| Compound | System | Theory | Remark | Ga 2p BE shift vs. mean Ga BE of the defect-free film [eV] |
|---|---|---|---|---|
| a-GaZnO (Ga:Zn = 5:1) | Ga atom (neighbours O at 1.80, 1.82 and 1.83 Å; H at 1.58 Å; nearest metal Ga at 3.06 Å; 1.58 Å from the defect) at an O vacancy with one H 4.0 Å away (charge +1; as H on metal; the missing O was bonded to 3 Ga; the metals nearest to the vacant site are Ga at 1.7 Å, Ga at 2.1 Å, Ga at 2.4 Å, Ga at 3.0 Å and Ga at 3.4 Å) | HSE06 ΔSCF on r²SCAN geometries | not checked against measurements; a learned potential made the glass; includes a lasting rearrangement of the glass; without the cell's charged background, about 0.2 eV higher per unit of positive charge | 0.23 |